First-principles data

Ga₂Ni₄Sc₃ (space group C2/m, monoclinic) by r²SCAN -> electrons per atom (filled shells, Ga 4p) 2.8, band centre from the Fermi level (filled shells, Ga 4p) -3.11 eV
La2Ni3AuSn4 (space group P-4m2) by r²SCAN -> electrons per atom (filled shells, La 5d) 2.2, band centre from the Fermi level (filled shells, La 5d) -2.35 eV, electrons per atom (filled shells, La 4f) 0.2, band centre from the Fermi level (filled shells, La 4f) -1.61 eV, electrons per atom (filled shells, Ni 3d) 8.9, band centre from the Fermi level (filled shells, Ni 3d) -1.69 eV
ZrHfS (space group C2/m, monoclinic) by r²SCAN -> electrons per atom (filled shells, Hf 5d) 3.0, band centre from the Fermi level (filled shells, Hf 5d) -2.48 eV, electrons per atom (filled shells, Zr 4d) 3.1, band centre from the Fermi level (filled shells, Zr 4d) -2.32 eV, electrons per atom (filled shells, S 3p) 4.5, band centre from the Fermi level (filled shells, S 3p) -6.09 eV
CsHBrF (space group Pm, monoclinic) by r²SCAN+rVV10 -> electrons per atom (filled shells, Cs 5p) 6.0, band centre from the valence band top (filled shells, Cs 5p) -6.80 eV, electrons per atom (filled shells, H 1s) 0.3, band centre from the valence band top (filled shells, H 1s) -6.60 eV, electrons per atom (filled shells, Br 4p) 5.7, band centre from the valence band top (filled shells, Br 4p) -0.69 eV
C₁₅H₁₃Cl₂N₃O₅Pt (space group P1̄, triclinic) by r²SCAN+rVV10 -> electrons per atom (filled shells, N 2p) 3.3, band centre from the valence band top (filled shells, N 2p) -6.55 eV, electrons per atom (filled shells, H 1s) 0.6, band centre from the valence band top (filled shells, H 1s) -6.90 eV, electrons per atom (filled shells, Pt 5d) 8.4, band centre from the valence band top (filled shells, Pt 5d) -2.96 eV
Cu₂Sr₃Sb₄ (space group C2/m, monoclinic) by r²SCAN+rVV10 -> electrons per atom (filled shells, Cu 3d) 9.8, band centre from the Fermi level (filled shells, Cu 3d) -3.35 eV, electrons per atom (filled shells, Sb 5s) 1.7, band centre from the Fermi level (filled shells, Sb 5s) -9.67 eV, electrons per atom (filled shells, Sb 5p) 4.3, band centre from the Fermi level (filled shells, Sb 5p) -2.89 eV
In₃MnLa₃Ge₂ (space group P6̄2m, hexagonal) by r²SCAN -> electrons per atom (filled shells, In 5s) 1.1, band centre from the Fermi level (filled shells, In 5s) -5.78 eV, electrons per atom (filled shells, In 5p) 2.1, band centre from the Fermi level (filled shells, In 5p) -2.73 eV, electrons per atom (filled shells, Ge 4s) 1.3, band centre from the Fermi level (filled shells, Ge 4s) -8.40 eV
AlCu₂LaGe (space group P4/nmm, tetragonal) by r²SCAN -> electrons per atom (filled shells, La 5d) 2.3, band centre from the Fermi level (filled shells, La 5d) -2.35 eV, electrons per atom (filled shells, La 4f) 0.2, band centre from the Fermi level (filled shells, La 4f) -1.83 eV, electrons per atom (filled shells, Cu 3d) 9.7, band centre from the Fermi level (filled shells, Cu 3d) -3.34 eV
Ni₂Mn₃VP₆O₂₄ (space group P1, triclinic) by r²SCAN+U -> electrons per atom (filled shells, P 3p) 1.0, band centre from the valence band top (filled shells, P 3p) -6.04 eV, electrons per atom (filled shells, O 2p) 5.0, band centre from the valence band top (filled shells, O 2p) -3.86 eV
PdNi₉Sb₂ (space group P4/mmm, tetragonal) by r²SCAN -> electrons per atom (filled shells, Sb 5p) 3.6, band centre from the Fermi level (filled shells, Sb 5p) -5.35 eV
V2Mo (space group Fmmm) by r²SCAN -> electrons per atom (filled shells, V 3d) 3.9, band centre from the Fermi level (filled shells, V 3d) -1.38 eV, electrons per atom (filled shells, Mo 4d) 5.3, band centre from the Fermi level (filled shells, Mo 4d) -2.41 eV
GaRh₂Y (space group P4/mmm, tetragonal) by r²SCAN -> electrons per atom (filled shells, Ga 4p) 2.1, band centre from the Fermi level (filled shells, Ga 4p) -3.19 eV